Calculated properties

Q: What does rev-vdW-DF2 give for Cl<sub>3</sub>Si (R-3) (-1.6% biaxial strain in the (0001) plane) (remark: doubtful)?
A: The hole mass (harmonic mean over directions) is 2.395 m_e.

Task: estimate the HSE06+D3 result for C4H8N2O2Se (P-1) (at 1.5 GPa).
Answer: volume 9.0 Å³ per atom

Task: estimate the optB88-vdW result for Al<sub>2</sub>Rh<sub>3</sub>Ru<sub>3</sub> (Pmmm).
Answer: density of states within about 0.2 eV of the Fermi level 1.183 states/eV per atom

Task: estimate the DFT-PBEsol result for CdCs<sub>4</sub>Ge<sub>2</sub>Zn (C2/m) (-1.5% biaxial strain in the (001) plane).
Answer: hole mass (harmonic mean over directions) 0.389 m_e, energy relative to the unstrained cell 1.482 meV/atom and mean in-plane stress, positive in tension -0.401 GPa

Task: estimate the r2SCAN+rVV10 result for Ni2Ga2Se5 (P-3m1).
Answer: density of states within about 0.2 eV of the Fermi level 0.398 states/eV per atom, shear modulus (Hill average) 24.77 GPa, Young's modulus (Hill average) 63.21 GPa, elastic constant C11 121.4 GPa, elastic constant C12 40.40 GPa and elastic constant C13 18.71 GPa

Task: estimate the vdW-DF result for PtTi2Se2Te4 (P-6m2).
Answer: density of states within about 0.2 eV of the Fermi level 0.688 states/eV per atom

Task: estimate the DFT-HSE06 result for As<sub>2</sub>RbTlZn<sub>2</sub> (P-3m1) (on the lattice of RbTlZn2Sb2).
Answer: theoretical band gap 0.00 eV

Task: estimate the MEAM (force field) result for FeMnNi<sub>2</sub> (Pmmm).
Answer: volume 11.6 Å³ per atom

Q: What does DFT-HSE06 give for HfO<sub>6</sub>PtSr<sub>2</sub> (Fm-3m) (at 10 GPa)?
A: The onset of strong absorption (10 per μm) is 5.415 eV, the reflectance at 589 nm is 12.52 %, the refractive index at 589 nm is 2.095 and the extinction coefficient at 589 nm is 0.000.

Q: What does DFT-PBEsol give for Al<sub>4</sub>CoGd<sub>2</sub>Ge<sub>2</sub> (I4/mmm)?
A: The volume is 18.2 Å³ per atom.

Task: estimate the GW (G₀W₀@r2SCAN) result for CdZn5Se2Te4 (P3m1).
Answer: theoretical smallest direct gap 1.405 eV

Task: estimate the optB88-vdW result for CdS<sub>3</sub>Se<sub>3</sub>Sn<sub>3</sub>Zn<sub>2</sub> (Cm).
Answer: theoretical band gap 0.62 eV

Task: estimate the HISS result for C<sub>22</sub>H<sub>4</sub>F<sub>8</sub>O<sub>2</sub> (P-1).
Answer: theoretical band gap 2.84 eV

Q: What does SG4 give for Cu<sub>2</sub>GeTe<sub>4</sub>Zn (Ama2)?
A: The formation energy is -0.11 eV per atom.

Q: What does DFT-HSE06 give for CuAu-ordered copper indium sulfide (P-4m2) (+1% uniaxial strain along [110])?
A: The onset of strong absorption (10 per μm) is 2.875 eV, the reflectance at 589 nm is 20.07 %, the refractive index at 589 nm is 2.610, the extinction coefficient at 589 nm is 0.169, the refractive index at 193 nm is 2.424 and the extinction coefficient at 193 nm is 1.420.
Experimentally, unstrained CuInS2 (chalcopyrite, I-42d) has a refractive index of 2.6.

Task: estimate the vdW-DF-C09 result for GeO<sub>4</sub>Sn (Cmmm) (+2.4% biaxial strain in the (100) plane, other dimensions held) (remark: doubtful: the gap is so narrow that the bands may be inverted).
Answer: electron effective mass 0.13 electron masses

Task: estimate the WC result for CsRhSe<sub>2</sub> (R-3m).
Answer: theoretical band gap 0.71 eV

Task: estimate the r2SCANh result for F<sub>6</sub>MnNa<sub>2</sub> (P-31m) (spins alternating (11-20) planes).
Answer: largest spin moment on one atom 2.620 μB and energy relative to the ferromagnetic start -0.08 meV per Mn atom

Q: What does HSE06+D3 give for Hf<sub>4</sub>S<sub>9</sub>SeSn (P3m1)?
A: The theoretical smallest direct gap is 2.189 eV and the hole mass (harmonic mean over directions) is 0.318 m_e.

Q: What does rSCAN give for C<sub>4</sub>H<sub>4</sub>Cl<sub>2</sub> (P-1) (at 6 GPa)?
A: The theoretical band gap is 2.17 eV.

Task: estimate the DFT-r2SCAN result for Bi<sub>3</sub>CuLa<sub>2</sub>Rh<sub>4</sub> (P-4m2).
Answer: formation energy -0.53 eV per atom

Task: estimate the DFT-HSE06 result for BiLu<sub>2</sub>N (P4/nmm).
Answer: volume 22.0 Å³ per atom

Q: What does DFT-HSE06 give for Li2CdGeS3Te (Cm)?
A: The density is 3.758 g/cm³, the mean distance to the nearest neighbour is 2.360 Å, the lattice constant a is 8.199 Å, the lattice constant b is 7.983 Å, the lattice constant c is 6.936 Å and the β of the conventional cell is 124.6 °.

Q: What does DFT-HSE06 give for GaIn<sub>2</sub>N<sub>3</sub> (P-4m2) (remark: doubtful)?
A: The formation energy is -0.08 eV per atom.